## orthorhombic Pd3Pt2AuIn6 in Immm
PBEsol results
remark: doubtful
PdPtIn2–PdAuIn2 mixing energy (Fm-3m endmembers as reference): -1.277 meV per atom